Computed values

Crystal & Space group & Case & Method & Formation energy E$_{f}$ [eV] \\
\hline
D019 MoRh3 & P63/mmc & neutral Rh vacancy, Rh-rich & r2SCAN meta-GGA & 2.31 \\
NbFeGe & Amm2 & neutral vacant Fe site, lattice site 4e, (x, y, z) = (0.5, 0.13, 0.71), at the Fe-rich chemical potential & r2SCAN meta-GGA & 0.95 \\
L12 LuAl$_{3}$ & - & neutral vacant Lu site, lutetium chemical potential at its upper limit & r2SCAN meta-GGA & 2.53 \\
AuSn & Cmcm & neutral vacant Sn site, tin chemical potential at its upper limit & r2SCAN meta-GGA & 0.50 \\
D019 WCo3 & P63/mmc & neutral Co vacancy, Co-rich & r2SCAN meta-GGA & 2.06 \\
1:2 ordered perovskite barium magnesium niobium oxide & - & neutral vacant Nb site, niobium chemical potential at its upper limit & r2SCAN meta-GGA & 14.42 \\
CdTe (cadmium(II) telluride) & - & neutral vacant Cd site, cadmium chemical potential at its upper limit & r2SCAN+rVV10 & 2.77 \\
AgAlO2 & P63/mmc & neutral Al vacancy, Al-rich & r2SCAN meta-GGA & 11.77 \\
MoPt2-type VPt$_{2}$ & Immm & neutral vacant vanadium site, vanadium chemical potential at its upper limit & r2SCAN meta-GGA & 3.33 \\
Pt6Si5 & P21/m & neutral Pt vacancy, site 2e at 0.01 0.25 0.28, Pt-rich & r2SCAN meta-GGA & 1.44 \\
Sr$_{2}$Ti$_{7}$O$_{16}$ & R-3 & neutral vacant Sr site, strontium chemical potential at its upper limit & r2SCAN meta-GGA & 7.08 \\
Fe$_{2}$Si (diiron silicide) & P-3m1 & neutral vacant Fe site, 1b position, fractional coordinates (0, 0, 0.5), iron-rich conditions & r2SCAN meta-GGA & 0.86 \\
ZrW2O8 & P-3m1 & neutral O vacancy, site 2d at 1/3 2/3 0.63, O-rich & r2SCAN+rVV10 & 5.05 \\
moncheite (platinum ditelluride) & - & neutral vacant Pt site, platinum chemical potential at its upper limit & r2SCAN+rVV10 & 2.05 \\
CaIn$_{2}$ & P6$_{3}$/mmc & neutral vacant Ca site, calcium chemical potential at its upper limit & r2SCAN meta-GGA & 1.80 \\
monoclinic double perovskite strontium yttrium niobate & - & neutral vacant O site, lattice site 4e, (x, y, z) = (0.18, 0.02, 0.27), at the O-rich chemical potential & r2SCAN meta-GGA & 6.85 \\
CaMgZnF$_{6}$ & P-31c & neutral vacant F site, fluorine chemical potential at its upper limit & r2SCAN meta-GGA & 6.41 \\
ZrTi$_{2}$O & Cmmm & neutral vacant O site, oxygen chemical potential at its upper limit & r2SCAN meta-GGA & 6.40 \\
CaSc$_{2}$O$_{4}$ (calcium scandium oxide) & Pnma & neutral vacant O site, 4c position, (x, y, z) = (0.08, 0.25, 0.58), oxygen-rich environment & r2SCAN meta-GGA & 7.10 \\
BeP2 & P41212 & neutral P vacancy, site 8b at 0.01 0.98 0.63, P-rich & r2SCAN meta-GGA & 3.32 \\
Mg$_{2}$Ir$_{5}$GeB$_{2}$ & P4/mbm & neutral vacant Ge site, germanium chemical potential at its upper limit & r2SCAN meta-GGA & 1.43 \\
Zr5NiSb3 & P63/mcm & neutral Ni vacancy, Ni-rich & r2SCAN meta-GGA & 0.80 \\
PdGa & P213 & neutral Pd vacancy, Pd-rich & r2SCAN meta-GGA & 1.70 \\
La$_{2}$ScMgO & P4/mmm & neutral vacant La site, lanthanum chemical potential at its upper limit & r2SCAN meta-GGA & 1.70 \\